Simulation summary

Task: estimate the rev-vdW-DF2 result for the reaction AlCl* → Al* + Cl* on Al/Rh-terminated RhAl(110) precovered with 5.9 Cl per nm² (1.01 nm² cell) (remark: this method missed its lab check on clean surfaces' barriers; an adsorbed state may be short-lived; only an estimate, as no saddle converged).
Answer: intrinsic activation energy of the surface step, from the adsorbed reactant 1.43 eV and activation energy of the reverse reaction from the separately adsorbed products 0.17 eV

Task: estimate the r²SCAN result for N on O's site near the interface of amorphous Al2O3 on amorphous In3GaZn2O8 (0.1 Å into the amorphous In3GaZn2O8 from interface 1, at a site bonded to 1 Al + 1 Ga + 1 In, Fermi level at the VBM of amorphous In3GaZn2O8, against N2 molecules and O2 molecules) (remark: one site in one model; not converged with the cell's size; not checked against measurements).
Answer: ΔHf (q = +1) 4.21 eV

Task: estimate the RPBE result for a stepped W(110) surface with a single Ti adatom at a close-packed step (remark: the same calculation in r2SCAN+rVV10 missed its lab check on metal adatoms).
Answer: atomic adsorption energy at the ascending step edge, relative to the free atom (negative if bound) -5.600 eV

Q: What does r²SCAN give for the vacancy–Si complex (V_P–Si_In) in InP (charge +1, Cs symmetry, local vibrational mode: the highest of 5)?
A: The ²⁸Si→³⁰Si isotope shift of the harmonic frequency for the defect's Si atom is -8.0 cm⁻¹.

Task: estimate the r²SCAN+rVV10 result for a slab model of the orthorhombic Pca21 HfO₂ (101) surface (free-standing, 8 cation layers) (polar axis c, with 3 HCl taken up on each face per 36 Å² cell) (remark: not checked against measurements; it may have no barrier to the lower form; only metastable).
Answer: mean cation q_Bader (cation layer 7 from the +P face) 2.68 e and mean cation q_Bader (cation layer 8 from the +P face) 2.60 e

Task: estimate the PBEsol on r²SCAN geometries result for O on N's site (in the electrode's outer plane; nearest its centre are O at 0.0 Å, Ti at 2.1 Å and Ti at 2.1 Å) in a stack of monoclinic ZrO2(010) between TiN(001) electrodes with 5.5 more O per nm² (remark: atoms' shifts narrowly missed their lab check; one small model of the interface).
Answer: defect-induced ΔEB(N 1s) (initial state, one atom 3.0 Å from the defect center, lower of 2 distinct values there) -0.04 eV, defect-induced ΔEB(N 1s) (initial state, one atom 3.0 Å from the defect center, higher of 2 distinct values there) 0.03 eV, initial-state O 1s BE with the defect minus that without it, for one atom 3.1 Å from the defect center -0.01 eV, defect-induced ΔEB(N 1s) (initial state, one atom 3.1 Å from the defect center, lower of 2 distinct values there) -0.01 eV and defect-induced ΔEB(N 1s) (initial state, one atom 3.1 Å from the defect center, higher of 2 distinct values there) 0.07 eV

Q: What does HSE06 give for the O–Mg complex (O_N–Mg_B) in h-BN (P6₃/mmc, hexagonal) (at the measured lattice, charge +1, spin 1/2, about Cs symmetry, nucleus: N with 3 B at 1.44 to 1.45 Å, 2.43 Å from the atom with the most spin, mean of 2 alike, the lower in isotropic coupling's size of 2 such)?
A: The isotropic hyperfine parameter A_iso of ¹⁴N is 5.00 MHz, the ¹⁴N anisotropic hyperfine constant b (A∥ = a + 2b) is 1.74 MHz, the spin density integrated over the atom's Voronoi cell is 0.028 electrons, the l = 0 projected spin population in the atom's PAW sphere is 0.002 electrons and the site-projected net spin of p character (PAW sphere) is 0.022 electrons.

Q: What does HSE06 ΔSCF on r²SCAN+rVV10 geometries give for a C atom (in a molecule with no bond to the surface; bonded to 3 H and N; one of 6 alike) of intact adsorbed HfCp(NMe2)3 on dimerized Si(100) (2×1) fully covered by OH/H pairs, one per dimer, with the OH groups in line along one side of the row (coverage 0.85 per nm²) (remark: its lab check passed, but had no case like this; the surface is metastable, as it has a lower form)?
A: The C 1s core ionization energy (relative to the vacuum level of the surface with no adsorbate, calibrated using one experimental peak) is 290.42 eV.

Task: estimate the r²SCAN result for a Ga atom (bonded to 4 O; to 5 O without the defect; 2.35 Å from the defect) at interstitial H (charge -1; as a hydroxyl; nearest metals Ga at 2.4 Å, Ga at 2.4 Å, Ga at 2.5 Å, Ga at 2.7 Å and In at 2.9 Å) in non-crystalline In-Ga oxide of metal composition In:Ga = 1:2 (remark: such values missed their lab check; a learned potential made the glass; metals trap two of the electrons, and in HSE06 such forms are almost never as stable as charge +1; includes a lasting rearrangement of the glass).
Answer: C_Q(⁷¹Ga) -22.5 MHz and quadrupolar asymmetry 0.89

Task: estimate the rev-vdW-DF2 result for the reaction Sc(Me-amd)Cp2* → ScCp2* + Me-amd* on Sc/Si-terminated ScSi(010) (axes c < a < b) (Me-amd: N,N'-dimethylacetamidinate).
Answer: Sc–N distance in the transition state, breaking bond 2.65 angstrom, TS imaginary mode frequency with a frozen slab (absolute value) 107 cm⁻¹, net Bader charge of the adsorbate at the transition state -0.96 e and ZPE correction to the forward barrier -0.01 eV

Q: What does HSE06 give for an N atom (bonded to 1 H at 1.02 Å and 2 Si at 1.69 to 1.72 Å; 2.8 Å from the defect's centre; 2.8 Å into the amorphous Si3N4 from the interface at the metal face (0001) of Al0.25Ga0.75N) at an N dangling bond (backed by two Si and one Ga) (charge -1; 1.1 Å into the amorphous Si3N4 from the interface at the metal face (0001) of Al0.25Ga0.75N) in a stack of Si₃N₄ on polar-face Al₀.₂₅Ga₀.₇₅N (remark: one small model of the interface)?
A: The IAO-derived net atomic charge q(N) in the ground state is -1.00 e.

Q: What does RPBE//rev-vdW-DF2 give for the reaction Rh(EtCp)(CO)2* → Rh(EtCp)(CO)* + CO* on Rh(111) precovered with 10.2 O per nm² (1.57 nm² cell) (remark: the reactant is unbound in this method, so this means little)?
A: The intrinsic activation energy of the surface step, from the adsorbed reactant is 0.24 eV.